First-principles data

Task: estimate the r2SCAN+SOC result for P incorporated on the C sublattice in C2TaTi3 (P6_3/mmc) (substitution level 1/16).
Answer: N(E) within ~0.4 eV of E_F 0.595 states/eV per atom

Q: What does LDA give for Ir6Ti5Zn (Immm) (remark: doubtful: it includes the strain energy of another functional's geometry)?
A: The ΔE_f is -0.83 eV per atom.